Computed values

## [Cu(C5H7O2)(OH)]- in aqueous media, T-shaped, singlet, ligand bound by 2 carbonyl O; ligand, in any protonation state: acetylacetonate
B3LYP-D4/C-PCM with no outer waters results
shortest bond length from Cu to the ligand's carbonyl O: 1.915 Å
longest bond length from Cu to the ligand's carbonyl O: 2.292 Å
bond length from Cu to hydroxide: 1.881 Å